Task: estimate the r²SCAN+rVV10 result for a wurtzite Al$_{0.67}$Sc$_{0.33}$N(0001) film sandwiched between Ti-terminated TiN(111) electrodes under short-circuit conditions (8 cation planes thick, ordered alloy with zigzag chains of the rarer cation, rock-salt TiN strained to fit the film, single domain, with Ga in place of all the outermost cations at its top interface, polarized away from the top interface, at the interface that the polarization points toward) (remark: not checked against measurements; the electrode is strained by up to 5.6%; an interface reacted).
Answer: areal density of contacts from the film's Sc to the electrode's Ti 25.3 per nm², shortest length of contacts from the film's Sc to the electrode's Ti 2.77 Å, mean length of contacts from the film's Sc to the electrode's Ti 3.69 Å, areal density of contacts from the film's Al to the electrode's Ti 21.7 per nm², shortest length of contacts from the film's Al to the electrode's Ti 3.02 Å and mean length of contacts from the film's Al to the electrode's Ti 3.04 Å